According to r2SCAN+rVV10, an Al_Pt center in BaSrPt (space group F-43m, no. 216) (substituted fraction x = 1/8) (remark: doubtful: the moment doesn't fit the electron count, so bands are partly filled on this k-mesh) has a total magnetic moment per cell of 1.75 μ_B and a maximum local spin moment of 0.324 μ_B.
According to HSEsol, Ce2Pd2Pb (space group P4/mbm, no. 127) has a calculated band gap of 0.00 eV.
At the PET-OMat-S (machine-learned potential) level, Sc4PdAg3 (space group P4/mmm) shows an average volume per atom of 19.8 Å³/atom.
According to BEEF-vdW, a (100)-oriented InGa3Al2P6 surface (space group C2, no. 5) (slab thickness = 5.9 Å) has an EA of 5.10 eV.
At the DFT-r2SCAN level, Ir2Cu2SO5 (space group Cm, no. 8) (remark: doubtful: the cell and its end members may not have kept one structure) shows an IrCuO3–IrCuS3 mixing energy (C2/m endmembers as reference) of 45.86 meV/atom.
According to PET-OMat-S (machine-learned potential), MgScNiCu (space group F-43m, no. 216) has an E_f of -0.27 eV atom⁻¹.
According to HSE12, the (010) surface of Sr5CaO6 (space group C2/m) (5.4 Å film) has a calculated minimum vertical band gap of 2.392 eV.
According to DFT (LDA), the (100) surface of CsIO3 (space group Pmn21) (13.1 Å film) (remark: doubtful: it includes the strain energy of another functional's geometry) has a γ_surf of 0.32 J/m^2.
At the DFT-r2SCAN level, a slab cut parallel to the (100) plane of Ta3W2Mo (≈8-Å-thick layer, indices in the ordered crystal's lattice basis) shows a calculated band gap of 0.00 eV.
According to DFT-HSE06, a neutral Ti vacancy in TiPdNiAl (space group F-43m) (32-atom cell, from the pure elements) (remark: doubtful: it includes the strain energy of another functional's geometry) has a formation enthalpy of 1.39 eV.
At the DFT-PBEsol level, Mg2NbN3 (space group C2/c, no. 15) shows a θD from elastic constants of 597.2 K.
According to DD-RSH-CAM, GeSe2 (space group P3121) has a calculated band gap of 2.14 eV. In the lab, GeSe2 (amorphous) shows an optical gap of 2.2 eV (optical absorption).